Simulation summary

Within r²SCAN, interstitial argon in rhodium (Rh) [Fm3̄m, no. 225] (most stable site, Ar next to 4 Rh, Ar taken from Ar gas) (remark: not checked against measurements; the small cell strains the interstitial, raising its energy) is found to have an energy of solution ΔE_sol (ZPE not included) of 12.42 eV and a zero-point-corrected energy of solution ΔE_sol of 12.49 eV.

Within transition-state theory on ωB97M-V//r2SCAN+rVV10 with a CCSD(T) cluster correction, the reaction Si-H* + AlCl3 → Si-AlCl2* + HCl (ligand exchange on a hydrogen-ended surface) on H-terminated Si(100)-(2×1) with one H per dimer atom (1.18 nm² cell) (remark: not checked against measurements; the products lie above the transition state) is found to have a log10(rate/s⁻¹) per free site from the gas at 1 Torr, 100 °C of -11.4, a log10(rate/s⁻¹) per free site from the gas at 1 Torr, 200 °C of -8.6, a log10(rate/s⁻¹) per free site from the gas at 1 Torr, 300 °C of -6.7, a log10(rate/s⁻¹) per free site from the gas at 1 Torr, 400 °C of -5.3, a common logarithm of the rate constant in s⁻¹ for the adsorbed reactant to cross the barrier at 100 °C of -9.4 and a common logarithm of the rate constant in s⁻¹ for the adsorbed reactant to cross the barrier at 200 °C of -4.6.

Within DFT-LDA, tetragonal (P42/nmc) HfO2 with Al on 12.5% of the cation sites, Ti on 6.25% of the cation sites and compensating vacancies on 3.12% of the O sites (stress-free, one quasi-random Hf26Al4Ti2O62 cell) (remark: not checked against measurements; the tetragonal cell is distorted, and is tetragonal only on average) is found to have a shortest cell edge in the pseudocubic setting of 4.970 Å, an intermediate pseudo-cubic cell parameter of 4.981 Å and a longest pseudocubic lattice parameter of 5.082 Å.

Within r2SCAN+rVV10, polar orthorhombic (Pca21) HfO2 with Sc on 6.25% of the cation sites and Nb on 6.25% of the cation sites (stress-free, one quasi-random Hf28Sc2Nb2O64 cell) is found to have a density of 9.925 g/cm^3 and an effective polar-mode frequency of 310 cm⁻¹.

Within LAK on r2SCAN geometries, a Ga atom (bonded to 4 O; 3.29 Å from the defect) at an O vacancy holding one H (charge -1; as H on metal; the missing O was bonded to 4 In; nearest metals In at 1.7 Å, In at 2.2 Å, In at 2.3 Å, In at 2.6 Å and In at 3.7 Å) in amorphous oxide with a metal composition of In:Ga:Zn = 5:1:6 (remark: such values missed their lab check; a learned potential made the glass; it may ionize in a larger cell; metals trap two of the electrons, and in HSE06 such forms are almost never as stable as charge +1) is found to have a ⁷¹Ga quadrupolar coupling constant C_Q of 13.7 MHz.

Within HSE06 on r2SCAN geometries, a Ga atom (bonded to 4 O; 2.83 Å from the defect) at interstitial H (charge +1; as a hydroxyl; nearest metals Ga at 2.4 Å, Zn at 2.6 Å, Zn at 2.8 Å, Ga at 2.8 Å and In at 3.0 Å) in amorphous In-Ga-Zn oxide (In:Ga:Zn = 1:1:2) (remark: such values missed their lab check; a learned potential made the glass; the sign means little, as η is near 1) is found to have a ⁷¹Ga quadrupolar coupling constant C_Q of 13.3 MHz.

the aqueous cleavage of the Si-Si bond of SiH(OSiH3)2-SiH3 (a cluster model of silicon's native oxide) by OH⁻ (3 further explicit waters, etchant at 1 mol/L, associative path) was studied in ωB97M-V/SMD//B3LYP-D4 (remark: this method missed its lab check), where its relative electronic energy of the product complex (separated reactants set to zero) equals -196.6 kJ/mol.

Within RPBE on r2SCAN+rVV10 geometries, GaS monolayer, free-standing, with one top-side S point vacancy and one Ir atom (remark: not checked against measurements; a trap on the path costs more to leave; from below, a trap on the path costs more to leave; the highest hop lies on one face, not in the crossing) is found to have a penetration barrier from above, relative to the landing site of 3.47 eV and an energy barrier for penetration through the sheet from below, measured from the landing site of 0.16 eV.

Within scalar-relativistic r2SCAN, an isolated pair of neutral Ne and Zr atoms (lowest electronic state found, classical scattering by the repulsive part of the potential, Zr striking Ne at rest, by laboratory energy) (remark: not checked against measurements) is found to have a nuclear stopping cross-section ε_n at an incident energy of 552 eV of 506 eV Å², a nuclear stopping cross-section ε_n at an incident energy of 1656 eV of 872 eV Å², a nuclear stopping cross-section ε_n at an incident energy of 5521 eV of 1470 eV Å² and a nuclear stopping cross-section ε_n at an incident energy of 16562 eV of 2000 eV Å².

Within HSE06 on r2SCAN geometries, an O atom (bonded to 1 In and 2 Ga; 3.25 Å from the defect) (the lower in coupling of 2 such) at an O vacancy (charge +2; the missing O was bonded to 2 In and 1 Ga; nearest metals Ga at 2.0 Å, In at 2.0 Å, In at 2.9 Å, In at 3.4 Å and Ga at 3.5 Å) in amorphous oxide with a metal composition of In:Ga:Zn = 1:2:1 (remark: such values missed their lab check; a learned potential made the glass; includes a lasting rearrangement of the glass) is found to have a ¹⁷O quadrupolar coupling constant C_Q of 6.08 MHz.

An N atom (bonded to 2 C and In, and to In of the surface) of intact adsorbed In(NMe2)3 on InGaZnO₄ (amorphous, bare surface) (coverage 0.86 per nm²) was studied in HSE06 ΔSCF on r2SCAN+rVV10 geometries (remark: not checked against measurements; one small patch, and a learned potential made the glass), where its core-level N 1s binding-energy shift (relative to N bonded to 2 C and In in gaseous In(NMe2)3) equals 0.96 eV.

Within transition-state theory on rev-vdW-DF2//r2SCAN+rVV10, tricarbonyl(trimethylenemethane)ruthenium adsorbed on TiN(111) surface with a full O monolayer at bulk-continuation N sites, one in three O present as O-H (0.93 nm² cell) (remark: not checked against measurements) is found to have an Arrhenius activation energy of molecular desorption at 250 °C of 0.49 eV, a log10 k_des (k_des in s⁻¹) for desorption of the intact molecule at 150 °C of 11.3 and a log10 k_des (k_des in s⁻¹) for desorption of the intact molecule at 250 °C of 12.5.

an excess Ru atom in non-crystalline Nb₂O₅ (mean over cells' lowest sites) was studied in r²SCAN (remark: not checked against measurements; a learned potential made the glass; charge or spin leaves the guest in some cells), where its (+/0) CTL above the VBM equals 2.67 eV.

the gas-phase dissociative ionization e⁻ + ZrClBr → ZrCl + Br⁺ + 2 e⁻ was studied in PBE0-D3(BJ)//ωB97X-D3(BJ) (remark: not checked against measurements; a ground state's spin is unsure), where its thermochemical threshold at 0 K equals 16.37 eV.

Within optB88-vdW//rev-vdW-DF2, the (1 0 3) facet of vanadium trialuminide (VAl₃) [I4/mmm, no. 139] (outer planes as cut: Al/V/Al/Al at depths of 0.0/0.6/1.1/1.7 Å, axes: 3.8 × 3.8 × 8.3 Å) (remark: not checked against measurements) is found to have a surface formation energy (at mid-range chemical potentials) of 2.3 J m⁻².

Within r2SCAN on HSE06 geometries, N on O's site next to N on O's site in monoclinic HfO2 [P21/c] (charge +3, spin 1/2, on the O site with 3 Hf at a mean 2.08 Å and the O site with 3 Hf at a mean 2.08 Å, about C1 symmetry, nucleus: O with 4 Hf at 2.11 to 2.29 Å, 2.81 Å from the atom with the most spin) (remark: in a test radical the isotropic part was over 25% off the all-electron value) is found to have a Fermi contact hyperfine coupling a_iso of ¹⁷O of -4.70 MHz and an anisotropic part b of the ¹⁷O hyperfine interaction (A∥ = a_iso + 2b) of -2.64 MHz.